First-principles data

Task: estimate the r2SCAN result for the (100) surface of Y3ZnN (Pm-3m) (ending in Y2N over YZn and, on the other side, ending in YZn over Y2N).
Answer: average surface formation energy 1.07 J m-2 and half the trace of the mean surface stress tensor (tensile positive) 0.8 N/m

Q: What does r2SCAN with HSE06 band edges give for the N self-interstitial (N(i)) in monoclinic Ca4GeN4 (P2_1/c) (in the growth that favours it most)?
A: The formation energy for EF in the middle of the band gap is 1.67 eV.

Task: estimate the r2SCAN result for a neutral vacant Y site (VY) in orthorhombic LaY7O12 (I2_12_12_1) (site 4a at 0.78 0 0.25, Y-rich).
Answer: unrelaxed E_form 15.62 eV and change in total magnetization 1 μB

Q: What does r2SCAN+rVV10 with HSE06 band edges give for an As-on-Si substitution (AsSi) in monoclinic SiSe2 (P2_1/c) (site 4e at 0.36 0.2 0.36)?
A: The number of singly occupied orbitals in the +1 charge state is 0.00, the number of singly occupied orbitals in the 0 charge state is 1 and the number of singly occupied orbitals in the -1 charge state is 0.00.

Q: What does HSE06 give for a monoclinic Ba5Cd2Sb4O2(001) slab (C2/m) (terminated by Cd over Sb, from the bulk band edges)?
A: The EA is 3.55 eV.

Task: estimate the r2SCAN with HSE06 band edges result for a C-on-O substitution (CO) in monoclinic HfMo2O8 (C2/c) (site 8f at 0.15 0.16 0.94) (remark: further charges may be stable).
Answer: number of singly occupied orbitals in the +4 charge state 0.00, number of singly occupied orbitals in the +3 charge state 1, number of singly occupied orbitals in the +2 charge state 0.00, number of singly occupied orbitals in the +1 charge state 1 and number of singly occupied orbitals in the 0 charge state 0.00

Task: estimate the r2SCAN+rVV10 result for tetragonal K2RuOsP2 (P-4m2).
Answer: dNN(Os–P) 2.32 angstrom, dNN(Ru–P) 2.32 angstrom and dNN(K–P) 3.31 angstrom

Q: What does r2SCAN give for a cubic MnSc2S4(110) slab (Fd-3m) (terminated by a half-occupied layer of S over a half-occupied layer of Sc, a half-occupied layer of S and MnScS2)?
A: The theoretical band gap at the surface is 0.99 eV.

Task: estimate the r2SCAN result for a tetragonal ScZn12(101) slab (I4/mmm) (terminated by Zn over ScZn4).
Answer: vacuum work function 4.20 eV

Q: What does r2SCAN with HSE06 band edges give for a vacant O site (VO) in rhombohedral Ba2NdSbO6 (R-3) (in the growth that favours it most) (remark: further charges may be stable)?
A: The formation energy E_f of the defect with charge +2 for a Fermi level at the top of the valence band is -4.17 eV, the formation energy E_f of the defect with charge +1 for a Fermi level at the top of the valence band is -1.27 eV and the formation energy E_f of the defect with charge 0 for a Fermi level at the top of the valence band is 1.58 eV.

Q: What does r2SCAN give for spinel Ni3O4?
A: The μ_O is 0.11 μB.

Task: estimate the HSE06 result for a monoclinic BaSe2(20-1) slab (C2/c) (terminated by Se over Ba, from the bulk band edges).
Answer: ionization potential 4.50 eV